Crystal; Space group; System; Theory; Remark; Lowest optical-branch frequency at the BZ center (negative for an imaginary mode) [cm-1]
monoclinic PtCo2IrSi4; No. 6; -; MACE-MPA-0 (machine-learned potential); -; 86.85
GeTe; -; sheet; MACE-MPA-0 (machine-learned potential); doubtful: it relaxed to a cell whose proportions differ from the given one's by over 8%; 53.99
Sn4SeTe3; P4/mmm; -3% biaxial strain in the (001) plane; PBEsol; -; 19.69
tetragonal WO3; No. 129; -; SevenNet-0 (machine-learned potential); -; -33.06
tetragonal AlGa3In4N8; No. 81; -; PET-MAD-S 1.6 (machine-learned potential); -; 105.3
cubic Laves phase Ru2Th; -; (001)-plane biaxial strain: +1%; r2SCAN; -; 21.15
trigonal Pb4SSeTe2; No. 156; -; MACE-MPA-0 (machine-learned potential); -; 13.35
hcp Y; P63/mmc; -1.5% uniaxial strain along [11-20]; PET-OMat-S (machine-learned potential); -; 75.57
BiCl3; -; 2D sheet, at the lattice parameters of YCl3; PBE; -; 38.36
trigonal ordered Mg0.5Zn0.5Te; No. 156; (0001)-plane biaxial strain: +0.8%; PBEsol; -; 34.30
Cu3AgBr4; P-43m; -; GFN1-xTB (tight binding); -; 48.66
ordered W0.5Mo0.5S2; -; 2D sheet; rev-vdW-DF2; -; 145.0
hexagonal ZnTe; No. 181; -; MACE-MPA-0 (machine-learned potential); -; 45.05
PtNi3GeSi3; Pm; -; MACE-MPA-0 (machine-learned potential); -; 87.85
TaTe2; -; 2D sheet; MACE-MPA-0 (machine-learned potential); -; 103.8
monoclinic Cd6TeS2Se3; No. 5; -; PET-OMAD-S (machine-learned potential); -; 39.77
monoclinic SnGeSiN4; No. 6; -; SevenNet-l3i5 (machine-learned potential); -; 75.60
orthorhombic Al3NiTi2; No. 25; -; EAM (force field); -; 80.34
rhombohedral ordered Mg0.6Zn0.4O; No. 166; -; PBEsol; -; 98.86
γ-ZrH; -; at 12 GPa; PBE; -; 151.7
ScTaO4; C2/c; -; PBEsol; -; 105.3
C; -; 2D sheet; PBE+D3(BJ); -; 866.1
Li2PbNAs; P4/mmm; -; PBE; -; -30.70
4H-ZnS; P63mc; -; PET-OMat-S+D3(BJ) (machine-learned potential); -; 56.41
WIr3; Pm-3m; -; MACE-MPA-0 (machine-learned potential); -; 106.1
tetragonal PbZrBa2O6; No. 123; -; PBE; -; 69.71
gamma′-Co3Ti; -; -; SevenNet-0 (machine-learned potential); -; 149.9
rock-salt ScAs; -; (001)-plane biaxial strain: +2%; PBE; -; 204.8
BaSrHfTiO6; P42/mmc; -; PBEsol; -; -266.1
orthorhombic NiSi; No. 59; uniaxial [100] strain of -2.25%, laterally clamped; r2SCAN; -; 188.2
monoclinic Hf6CN5; No. 12; -; PET-OMAD-S (machine-learned potential); -; 123.7
monoclinic PbGe2SiO8; No. 5; -; MACE-MPA-0 (machine-learned potential); -; 72.63